According to r²SCAN, an In atom (neighbours O at 2.06, 2.07, 2.17, 2.21 and 2.49 Å; nearest metal Zn at 3.09 Å; 2.6 Å from the defect) at an O vacancy (charge +1; the missing O was bonded to 2 In, 1 Ga and 1 Zn; nearest metals Ga at 1.5 Å, Zn at 2.0 Å, In at 2.1 Å, In at 2.6 Å and Zn at 3.3 Å) in InGaZnO₄ (amorphous, quench rate = 3 K/ps) (remark: a learned potential made the glass; this form is never the stable one in HSE06) has a Ns↑ − Ns↓ in the atom's PAW sphere of 0.002 electrons, an on-site p spin magnetisation within the PAW radius of 0.000 electrons and an atomic d spin population ρd within the PAW radius of 0.001 electrons.